Computed values

compound; case; theory; remark; electron-impact ionization rate coefficient (Maxwellian electrons, kT = 2 eV) [m³/s]; electron-impact ionization rate coefficient (Maxwellian electrons, kT = 3 eV) [m³/s]; electron-impact ionization rate coefficient (Maxwellian electrons, kT = 5 eV) [m³/s]; electron-impact ionization rate coefficient (Maxwellian electrons, kT = 10 eV) [m³/s]
gaseous NbCl4(OtBu); name: (tert-butoxo)tetrachloroniobium; binary-encounter-Bethe (BEB) theory on G0W0 levels//ωB97X-D3(BJ); not checked against measurements; 5.6e-16; 5.4e-15; 3.9e-14; 2.1e-13